Crystal & Case & Method & Remark & Work of adhesion (between the lower Mo and the h-BN) [J/m²] \\
\hline
bcc Mo(110) / one sheet of h-BN / bcc Mo(110) junction & bottom to top, 7:9:7 surface-cell match, max strain 1.3%, close-packed rows of each layer rotated 6° then 6° from the layer below, zigzag rows for the sheet & rev-vdW-DF2 & the same calculation in r2SCAN missed its lab check; an idealized interface; a layer is distorted or partly rebuilt & 1.21 \\